{"compound": "the first transition state in the aqueous cleavage of the Al-P bond of Al(OH)2(H2O)-PH2 (a cluster model of AlP) by HF", "system": "3 further explicit waters, etchant at 1 mol/L, a path on which the metal first binds the new group; at this point: Al-F forms and 3 H transfers", "method": "B3LYP-D4/C-PCM", "interatomic distance r(Al-P) for the bond to the departing group [Å]": 2.361, "imaginary frequency (absolute value) [cm-1]": 64, "Al-F distance (forming bond) [Å]": 2.676, "entering group–reaction centre–leaving group angle [degrees]": 80}